DFT results

Q: What does DFT-r2SCAN give for Pu6In2C (Fm-3m, #225)?
A: The maximum local magnetic moment is 4.59 Bohr magnetons, the magnetisation μ0M is 1.77 T, the absolute value of the spin polarization at EF is 69 % and the energy of the lowest non-ferromagnetic order relative to the ferromagnetic state is 130 meV per magnetic atom.

Q: What does DFT-HSE06 give for Bi2FeGaO6 (P1)?
A: The phonon mean free path at 50% cumulative lattice thermal conductivity at 300 K (BTE, HSE06) is 17.8 nm and the HSE06-BTE ratio of four-phonon to total scattering for heat-conducting modes at T = 300 K is 21.7 %.

Q: What does r²SCAN, from the optical spectrum give for La3Mg4Si4 (Immm)?
A: The Drude plasma energy ħω_p is 2.43 eV.

Task: estimate the r²SCAN+rVV10 result for AgInGeSe4 (I-4, #82).
Answer: E_f -0.43 eV per atom

Task: estimate the rev-vdW-DF2 result for AgPtPS2 (Cmc21).
Answer: average volume per atom 18.4 Å³/atom

Task: estimate the DFT-r2SCAN result for Mg2CdZnS4 (I-42m, #121).
Answer: mass density 3.29 g/cm3, E_compound − E_competing phases 20 meV per atom and cohesive energy Ec 3.48 eV per atom

Q: What does r²SCAN+rVV10 give for ZnCr2Te4 (Fd-3m, #227)?
A: The total magnetic moment per atom is 0.86 μB/atom.

Q: What does DFT-r2SCAN give for TiIrSi (Pnma, #62)?
A: The mass density is 10.27 g/cm3, the E_compound − E_competing phases is -134 meV per atom, the cohesive energy Ec is 6.56 eV per atom and the electronic density of states at the Fermi level N(EF) is 0.75 per eV per atom.

Q: What does r²SCAN+U give for triclinic NiV2O6 (remark: the magnetic order is undecided)?
A: The total magnetic moment per atom is 0.22 μB/atom.

Q: What does DFT-r2SCAN give for Ga8BiAs7 (F-43m, #216)?
A: The aa component of the lattice thermal conductivity tensor at 300 K (BTE with r2SCAN force constants) is 18.49 W/(m K), the r2SCAN lattice thermal conductivity κL in the b direction at 300 K from the phonon Boltzmann equation is 18.49 W/(m K), the c-axis phonon thermal conductivity κph at T = 300 K (Boltzmann transport equation, r²SCAN meta-GGA) is 18.49 W/(m K), the MFP below which phonons contribute 50% of κ_lat at 300 K (r²SCAN, BTE) is 113.7 nm, the lattice contribution to the thermal conductivity at 300 K (directional average, single isotope per element, r2SCAN + BTE) is 18.73 W/(m K) and the four-phonon contribution to the total scattering rate of heat-carrying phonons at 300 K (BTE, r2SCAN) is 9.0 %.

Task: estimate the r²SCAN, for one domain at 0 K result for Mg2GaSbO6 (R3).
Answer: absolute value of the piezoelectric charge constant d33 along the c axis 1.8 pC/N

Task: estimate the DFT-r2SCAN result for RhAuBi2 (P-3m1, #164).
Answer: E_f -0.11 eV per atom